First-principles data

Compound & Space group & Case & Functional & Remark & Result \\
\hline
cubic diamond (C) & - & vacancy-H pair ($\mathrm{V_{C}}$–$\mathrm{H_{i}}$), net spin 1 μB at charge 0 and 2 μB at charge -1 & r2SCAN & may be a broken-symmetry spin state; this method missed its lab check & charge-state transition level (0/-) referenced to the VBM 1.90 eV; charge-state transition level (0/-) under the CBM 2.46 eV \\
one adsorbed Nb atom on an Au(111) substrate & - & - & RPBE & the same calculation in r2SCAN+rVV10 missed its lab check on metal adatoms; the adatom is metastable, as it's lower once it enters or rearranges the surface & adsorption energy referenced to the isolated gas-phase atom (negative if bound) -3.146 eV \\
a-In–Ga–Zn–O with cation ratio In:Ga:Zn = 1:4:1 & - & Ga atom (bonded to 4 O; 3.01 Å from the defect) at an O vacancy holding one H (charge -1; as H on metal; the missing O was bonded to 1 In, 1 Ga and 2 Zn; nearest metals Zn at 1.9 Å, Zn at 2.0 Å, Ga at 2.2 Å, In at 2.2 Å and Ga at 3.4 Å) & HSE06 on r2SCAN geometries & such values missed their lab check; a learned potential made the glass; metals trap two of the electrons, and in HSE06 such forms are almost never as stable as charge +1; includes a lasting rearrangement of the glass & C_Q (e²qQ/h) of ⁷¹Ga 9.8 MHz \\
a-In–Ga–Zn–O with cation ratio In:Ga:Zn = 3:1:1 & - & In atom (bonded to 5 O; to 6 O without the defect; 2.21 Å from the defect) at an O vacancy (charge +2; the missing O was bonded to 3 In; nearest metals In at 2.2 Å, In at 2.5 Å, In at 3.1 Å, Ga at 3.5 Å and In at 3.5 Å) & r2SCAN & not checked against measurements; a learned potential made the glass; without the cell's charged background, about 0.2 eV higher per unit of positive charge; with the core hole its sign may differ & initial-state indium 1s core-electron binding energy minus its mean value in the film without defects 1.01 eV; In 1s binding energy shift in the initial-state approximation, relative to the same atom without the defect 0.69 eV \\
5-atom Fe nucleus on a Mo(110) substrate & - & unreacted with the surface & r2SCAN+rVV10 & this method missed its lab check & ΔE(upright or heaped − flat-lying) 1.18 eV \\
Langmuir–Hinshelwood step ZnF(a) + H(a) → Zn(a) + HF(a) on the (111) face of Pt & - & - & harmonic transition-state theory on optB88-vdW//rev-vdW-DF2 & the same calculation in rev-vdW-DF2 missed its lab check on barriers; the path's real top is probably higher; only an estimate, as no saddle converged & log10 of the forward rate constant in s⁻¹ at 200 °C, per site at unit coverages 6.6; log10 of the forward rate constant in s⁻¹ at 300 °C, per site at unit coverages 8.1; log10 of the forward rate constant in s⁻¹ at 400 °C, per site at unit coverages 9.1; log10 of the backward rate constant in site⁻¹ s⁻¹ at 300 °C and unit coverages 13.1 \\
S-substituted polar orthorhombic Hf$_{0.5}$Zr$_{0.5}$O$_2$ (Pca2_1) with S on 1.56% of the anion sites & - & stress-free, one quasi-random Hf16Zr16O63S cell, uniform polarization reversal with the polar and spacer layers swapping roles & PBEsol & not checked against measurements; another path to the same state is lower & ferroelectric switching barrier 90.1 meV per formula unit \\
α-quartz-type SiO$_2$(10$\bar{1}$0) with a vicinal silanol density of 7.6 per nm² & - & O atom (bonded to O and Si of the surface) of adsorbed atomic O, coverage 0.76 per nm² & r2SCAN ΔSCF on r2SCAN+rVV10 geometries & its lab check passed, but had no case like this; at best metastable, as a reacted form is lower; a bond of the surface opens; less sure, as electrons probably drifted into a level that the hole pulls down & E$_B$(O 1s) (adsorbate-free surface E$_{vac}$ = 0, calibrated to one experimental line) 539.19 eV; E$_B$(O 1s) − E$_B$(substrate O 1s) 1.08 eV; final-state (screening) contribution to the O 1s binding energy shift from the substrate line -0.33 eV \\
β-ZrF4(100) with one added ZrF4 unit & - & ligand transfer F* + TiCl4 → Cl* + TiFCl3, which hands Cl to the added Zr atom (originally bonded to 6 F; already with 1 Cl in place of as many F), 1.54 nm² cell & rev-vdW-DF2//r2SCAN+rVV10 & not checked against measurements & adsorption energy of the unreacted molecule (negative = exothermic) -0.63 eV; ΔE$_r$ from isolated reactants to desorbed products 0.09 eV; reaction energy before product desorption, relative to the separated reactants -0.60 eV; E$_{des}$ of the gaseous product 0.69 eV \\
In-Ga-O in the amorphous phase (In:Ga at. ratio 1:5) & - & Ga atom (bonded to 4 O; 2.97 Å from the defect) at interstitial H (charge -1; as H on metal; nearest metals In at 1.7 Å, Ga at 2.3 Å, Ga at 2.7 Å, Ga at 2.9 Å and Ga at 3.0 Å) & r2SCAN & not checked against measurements; a learned potential made the glass; usually not the lowest form at this charge; includes a lasting rearrangement of the glass; without the cell's charged background, about 0.2 eV higher per unit of positive charge; with the core hole its sign may differ & initial-state gallium 1s core-electron binding energy minus its mean value in the film without defects -0.05 eV; Ga 1s binding energy shift in the initial-state approximation, relative to the same atom without the defect -0.21 eV \\
m-HfO$_2$ & - & In-N pair ($\mathrm{In_{Hf}}$–$\mathrm{N_{O}}$), charge -1, spin 1/2, on the O site with 3 Hf at a mean 2.08 Å, about C1 symmetry, nucleus: Hf with 6 O at 2.04 to 2.23 Å and 1 N at 2.10 Å, 2.1 Å from the atom with the most spin & PBEsol on HSE06 geometries & this charge is never the stable one; the isotropic part lacks core polarization & A$_{iso}$(¹⁷⁷Hf) -22.6 MHz; ¹⁷⁷Hf anisotropic hyperfine parameter b (A∥ = a + 2b) 0.90 MHz \\
surface reaction H$_2$* + Cl* → HCl* + H* on the Si/Ti-terminated Ti$_5$Si$_3$(0001) surface & - & - & RPBE//rev-vdW-DF2 & not checked against measurements; the program warned about an electronic state & energy change of the surface reaction, each species adsorbed on its own 1.17 eV \\
β-Ga2O3 (C2/m) with Se on 4.17% of the Ga sites (1.6×10²¹ cm⁻³) & - & periodic array of neutral dopants, site beside 4 O, at the undoped r2SCAN lattice, site symmetry m, no spin-orbit coupling & LAK on r2SCAN geometries & not checked against measurements; another form is close in energy, and other methods may prefer it & calculated band center of the lowest spin-minority impurity band in the band gap, measured from the valence band maximum 1.06 eV; calculated minimum energy of the lowest spin-minority impurity band in the band gap, measured from the valence band maximum 0.75 eV; calculated E$_{top}$ − E$_{VBM}$ of the lowest minority-spin in-gap impurity band 1.15 eV; degree of occupation of the lowest minority-spin impurity band in the forbidden gap 100 %; PDOS weight on Se of the lowest minority-spin in-gap impurity state 17 %; neighbor-atom character around Se of the lowest in-gap impurity band in the minority-spin channel 66 % \\
breakup of Rh(acac)* into adsorbed Rh and adsorbed acac on Rh(100) & - & acac: acetylacetonate & harmonic transition-state theory on optB88-vdW//rev-vdW-DF2 & the same calculation in rev-vdW-DF2 missed its lab check on barriers; the barrier may be too low, as DFT didn't follow the whole path & base-10 logarithm of the forward reaction rate constant in s⁻¹ at 200 °C 4.5; base-10 logarithm of the forward reaction rate constant in s⁻¹ at 300 °C 6.0; base-10 logarithm of the forward reaction rate constant in s⁻¹ at 400 °C 7.1; log10 of the backward rate constant in site⁻¹ s⁻¹ at 300 °C and unit coverages 6.6 \\
Ni$_2$Al$_3$ & P$\bar{3}$m1 & $\mathrm{Ar_{i}}$ diffusion, at the highest saddle for diffusion within the (001) plane, Ar next to 8 Al and 4 Ni, host Al displaced off the lattice sites & r2SCAN & rough, from a coarse k-mesh & Ω$_{rel}$ 20.6 Å³ \\
Ru(0001) with one hcp-bound O atom per four top-layer Ru atoms (2×2 periodicity) & - & surface Ru atom (bonded to H, O and 9 Ru; 1.2 Å below the adsorbate-free surface's top heavy atom; one of 2 alike) beside reacted SiH2(NEt2)2 (split into C8H20N2Si (on O and Ru) and 2 × H (on Ru)), coverage 0.57 per nm² & PBEsol ΔSCF on r2SCAN+rVV10 geometries & its lab check passed, but had no case like this; other products may be lower & Ru 3d5/2 core-level binding energy (CLBE, Fermi-level reference, aligned to one measured peak) 280.01 eV; E$_B$(Ru 3d5/2) − E$_B$(substrate Ru 3d5/2) 0.02 eV \\
a-In–Ga–Zn–O with cation ratio In:Ga:Zn = 2:3:1 & - & O atom (bonded to 2 Ga and 1 Zn; 2.69 Å from the defect) at an O vacancy holding one H (charge -1; as H on metal; the missing O was bonded to 2 In and 1 Ga; nearest metals In at 1.6 Å, Ga at 2.4 Å, In at 2.4 Å, Ga at 2.8 Å and Zn at 3.1 Å) & r2SCAN & not checked against measurements; a learned potential made the glass; metals trap two of the electrons, and in HSE06 such forms are almost never as stable as charge +1; without the cell's charged background, about 0.2 eV higher per unit of positive charge; with the core hole its sign may differ & initial-state oxygen 1s core-electron binding energy minus its mean value in the film without defects -0.05 eV; O 1s binding energy shift in the initial-state approximation, relative to the same atom without the defect -0.09 eV \\
gas-phase Rh(hfac)(CO)$_2$ + HCl ⟶ RhCl(CO)$_2$ + Hhfac & - & Hhfac: hexafluoroacetylacetone (enol), hfac: hexafluoroacetylacetonate & ωB97X-D3(BJ) & - & change in entropy from reactants to products at 298 K and 1 bar 59.2 J/(mol K); zero-point energy correction to the reaction enthalpy 10.4 kJ mol⁻¹ \\
bare wurtzite ZnO(10-10) & - & ordered monolayer of the carboxylic acid C9H18O2 (R-COOH → RCOO* + H*, R = octyl, H* on a surface anion), 2.98 molecules per nm², 1 per cell & rev-vdW-DF2 & not checked against measurements & ΔE$_{rxn}$ per molecule (vs uncoated surface + gas, negative if favourable) -2.89 eV; area-normalized reaction energy with respect to the uncoated substrate and the vapor (negative values favorable) -8.6 eV/nm² \\
TiSi & Pnma & random distribution of interstitial oxygen, 12.0 per 100 lattice sites & PBEsol & a cell changed shape, which a film might not allow & smallest nearest-neighbour separation between oxygen atoms 2.45 Å; d$_{min}$(O–Si) 1.67 Å; d$_{min}$(O–Ti) 1.94 Å; smallest nearest-neighbour separation between silicon atoms 2.24 Å; d$_{min}$(Si–Ti) 2.45 Å; smallest nearest-neighbour separation between titanium atoms 2.96 Å \\
interstitial Zn in amorphous SiBCN containing 8% H & - & Fermi level at mid-gap & HSE06 on r2SCAN geometries & not checked against measurements; the glass is a bond-switching model; no lower charge was tried; the guest binds to a flaw of the glass in some cells & lowest-energy charge state 0.00 e \\
amorphous In2O3 & - & metal with a share of the trapped electrons at interstitial H (charge -1; with two electrons trapped on metals) & r2SCAN & such values missed their lab check, which had only other elements; a learned potential made the glass; most sites may ionize in a larger cell; some sites aren't minima in HSE06; most sites include a lasting rearrangement of the glass; most sites are probably less stable than at charge +1 & average magnitude of C_Q = e²qQ/h for ¹¹⁵In over the 12 sites with In–O coordination number 5 182 MHz \\
ZrN & Fm-3m & dissolved Sb, rich limits set by the pure elements or spontaneous vacancies, ignoring other compounds & RPBE on r2SCAN geometries & not checked against measurements & equilibrium interstitial diffusion activation energy Q in the Zr-rich limit, measured from its lowest-energy site 8.42 eV; equilibrium interstitial diffusion activation energy Q in the N-rich limit, measured from its lowest-energy site 10.15 eV \\
atomic Zn on a single ZrS$_2$ sheet (1T polytype, isolated adatom) & - & - & HSE06//r2SCAN+rVV10 & the same calculation in r2SCAN+rVV10 missed its lab check on barriers; the program warned about an electronic state; may depend on the cell and k-mesh & adatom migration barrier for hopping in the most favorable direction 0.100 eV \\